Computed values

DFT-r2SCAN predicts that NaCaYS3 in Imm2 has a density of 3.05 g/cm³, an energy above competing phases of 17 meV/atom and a cohesive energy of 4.92 eV/atom.
DFT-PBE gives Rb2Mn5Te6 in F222 a density of 4.50 g/cm³, an energy above competing phases of -21 meV/atom and a cohesive energy of 3.20 eV/atom.
DFT-r2SCAN predicts that K5Co2S6 in Cm has a density of 2.26 g/cm³, an energy above competing phases of 32 meV/atom and a cohesive energy of 3.40 eV/atom.
r2SCAN+U predicts that Cr2VO6 in P-1 has a density of 4.03 g/cm³ and an energy above competing phases of 76 meV/atom.
DFT-r2SCAN gives ReFeP in Pnma a density of 11.08 g/cm³, an energy above competing phases of 230 meV/atom, a cohesive energy of 5.28 eV/atom and a states at Fermi level of 0.51 per eV per atom.
DFT-r2SCAN gives Lu2PtIn8 in P4/mmm (spin-restricted) a density of 9.53 g/cm³, a cohesive energy of 3.51 eV/atom and a states at Fermi level of 0.34 per eV per atom.
r2SCAN+U gives NiRhCl6 in P312 a density of 3.41 g/cm³, an energy above competing phases of 29 meV/atom and a states at Fermi level of 0.72 per eV per atom.
r2SCAN+U predicts that NiFe2F6 in C2/m has a density of 4.53 g/cm³ and an energy above competing phases of 56 meV/atom.
DFT-r2SCAN predicts that nonacobalt octasulfide in Fm-3m has a density of 5.70 g/cm³, a cohesive energy of 4.32 eV/atom and a states at Fermi level of 0.299 per eV per atom. When it is measured, the density is 5.34 g/cm³ (pentlandite, X-ray cell) and the cohesive energy is 4.23 eV per atom.
DFT-r2SCAN predicts that Cu4NiO5 in Pmmn has a density of 6.53 g/cm³, an energy above competing phases of 66 meV/atom and a cohesive energy of 4.22 eV/atom.
r2SCAN+rVV10 gives BaAg2CdSb2 in R-3m a density of 7.12 g/cm³, an energy above competing phases of 15 meV/atom, a cohesive energy of 3.09 eV/atom and a states at Fermi level of 0.05 per eV per atom.
r2SCAN+U gives Sr2MnFeO6 in Fm-3m a density of 5.57 g/cm³ and a states at Fermi level of 0.313 per eV per atom.